| crystal | system | functional | remark | result |
|---|---|---|---|---|
| NO at the OH-terminated 4H-SiC(0001) surface, one OH per topmost Si | coverage 1.02 per nm², intact | r2SCAN+rVV10 | an idealized termination | minimum non-bonding separation of adsorbate N from surface H 2.42 Å; largest change in N–O bond distance upon adsorption 0.000 Å |
| HNMe2 adsorbed on Si(111), with one CH3 on each top Si atom | coverage 0.87 per nm², intact | r2SCAN+rVV10 | - | minimum non-bonding separation of adsorbate N from surface H 2.60 Å |
| NH2 on amorphous SiO2 with 4.1 Si-CH3 groups/nm² | coverage 0.69 per nm², intact | r2SCAN+rVV10 | one small patch, and a learned potential made the glass | minimum non-bonding separation of adsorbate N from surface H 2.57 Å; largest change in N–H bond distance upon adsorption 0.002 Å |